DFT results

Co2PtNiSi4 (Pm), at 6 GPa by TPSS => density of states N(E) averaged over approximately E_F ± 0.2 eV 0.287 states/eV per atom
WC-type molybdenum phosphide, biaxially strained by +2% in the (101̄0) plane, cell otherwise fixed by DFT (PBE) => density of states N(E) averaged over approximately E_F ± 0.2 eV 0.423 states/eV per atom, mean Fermi speed 5.795 10⁵ m/s, energy difference ΔE with respect to the unstrained lattice 18.86 meV per atom, average in-plane normal stress (+ tensile, − compressive) 10.18 GPa